Simulation summary

crystal	space group	system	method	remark	mean absolute value of the on-site magnetic moments m_i [μB]	maximum absolute atomic magnetic moment [μB]
VSi₂	P6₂22	vacancies created by randomly removing Si atoms, starting from ferromagnetic order, with defects on 18% of silicon positions, or 12.2 out of 100 sites in the crystal	PBEsol	the lattice partly rebuilt itself on relaxing; a cell changed shape, which a film might not allow	0.00	0.22
Ni3Al	Pm-3m	randomly placed Ni vacancies, 2.9 per 100 lattice sites, or 4% of the Ni sites, begun with parallel moments	PBEsol	any ferromagnetism of this host is weak, and may not be real	0.15	0.25